| Formula | Symmetry | System | Method | Specific surface energy [J m-2] |
|---|---|---|---|---|
| Mn5B3(102) surface | I4/mcm | - | r2SCAN meta-GGA | 2.36 |
| Nb6RhAu(312) surface | Pm-3 | - | DFT (PBEsol) | 2.65 |
| Ga15AlMo8O48(010) surface | Fmm2 | - | r2SCAN meta-GGA | 0.75 |
| Ba2SeS | R-3m | (10-14) surface | r2SCAN+rVV10 | 0.45 |
| Hf3Rh4(10-10) surface | R-3 | - | r2SCAN meta-GGA | 2.07 |
| Nb2Ni7 | C2/m | (130) surface, no spin | r2SCAN meta-GGA | 2.54 |
| HfTaRe(103) surface | Imma | - | r2SCAN meta-GGA | 3.02 |
| Cd2InBi5 | Cm | (20-1) surface | RPBE | 0.09 |
| AuRuTe4 | P2/m | (10-1) surface | r2SCAN meta-GGA | 0.51 |
| Sc2Zr3N4(20-3) surface | C2/m | - | r2SCAN meta-GGA | 1.55 |
| Ba2AlGe2(100) surface | C2/m | - | r2SCAN meta-GGA | 0.23 |
| LiNd2Si2 | P4/mbm | (221) surface | r2SCAN meta-GGA | 1.16 |